Simulation summary

| compound | system | method | remark | solute segregation energy E_segr from the film's mid-thickness (negative for favourable segregation) [eV per Al] |
|---|---|---|---|---|
| M-phase (P21/c) ZrO₂ (111) film with 6 layers of metal ions and vacuum on both sides | Al-doped in the first subsurface cation layer, 2 Al on Zr sites and 1 oxygen vacancy per 49 Å², unpassivated | r²SCAN+rVV10 | this method missed its lab check | -0.468 |